First-principles data

ordered GeSe₀.₅Te₀.₅, 2D sheet, bilayer, 180° twist, Se on top of Te
functional: rev-vdW-DF2
remark: doubtful
work function φ: 3.68 eV

Ta₂CSeTe, 2D sheet, 2L, parallel, top-layer Te over bottom-layer Ta
functional: rev-vdW-DF2
remark: doubtful
work function φ: 5.21 eV

CoSe, sheet
functional: optB86b-vdW
work function φ: 4.53 eV

PbZnSe₂, 2D sheet, 2L, parallel orientation, Se eclipsing Se
functional: mBEEF
remark: doubtful
work function φ: 2.71 eV